Calculated properties

| Crystal | Space group | System | Functional | Result |
|---|---|---|---|---|
| hexagonal Zn2Li | P63/mmc | - | r2SCAN+rVV10 | transport spin polarisation Pt (negative for minority spin) 0.0 %; rms group velocity of electrons at the Fermi energy 11.42 10⁵ m/s; lowest plasma frequency ωp along any direction 6.62 eV; ρλ product 8.8 10⁻¹⁶ Ω m²; resistivity × electron MFP, best axis 7.5 10⁻¹⁶ Ω m²; ρ × λ (worst-case axis) 13.0 10⁻¹⁶ Ω m² |
| tetragonal LiCsS | P4/nmm | - | r2SCAN+rVV10 | computed bandgap 2.78 eV |
| tetragonal Au4Zr | I4/m | element: Au | PBEsol, harmonic | PBEsol rms displacement of Au along one axis at 298 K 0.081 Å |
| rhombohedral Ga2SrAs2 | R-3m | - | HSE | computed bandgap 0.20 eV |